Simulation summary

According to DFT-r2SCAN, CaIr3Ga2 (space group P6/mmm) has a resistivity times mean free path along worst axis of 16.8 ×10⁻¹⁶ Ω m².

According to DFT-r2SCAN, orthorhombic MgCoCu (space group Imma) has a resistivity times mean free path along worst axis of 39.7 ×10⁻¹⁶ Ω m².

According to DFT-r2SCAN, monoclinic Zr₈Co₂Ru (space group C2/m) has a resistivity times mean free path along worst axis of 36.6 ×10⁻¹⁶ Ω m².

At the DFT-r2SCAN level, orthorhombic ZrAu₂Zn₂ (space group Cmcm) shows a resistivity times mean free path along worst axis of 31.3 ×10⁻¹⁶ Ω m².